DFT (r2SCAN) predicts that rhombohedral Ti3Si4C7 [#160] (under biaxial strain of +0.8% in the (0001) plane) has a theoretical lowest direct bandgap of 1.468 eV. CAM-B3LYP gives tetragonal potassium lithium selenide KLiSe [#129] a theoretical lowest direct bandgap of 6.322 eV.